When the recoil ejection of HfCl3 from the surface of initially clean a-HfO₂ carrying 5.0 HCl per square nanometre (kick along the outward normal to the group HfCl3 as a whole with ligands that it shared with its neighbours, which has 3 Hf-O and 2 Cl-Hf bonds to the surface and whose Hf lies 2.27 Å below the highest atom, 1.19 nm² cell at 0 K) is calculated with r2SCAN molecular dynamics (remark: not checked against measurements; may be off, as the trajectory didn't conserve energy well; a learned potential made the glass), the outward kinetic energy left to the HfCl3(OH) once it has escaped (estimated after a recoil of 11.77 eV) is 1.07 eV.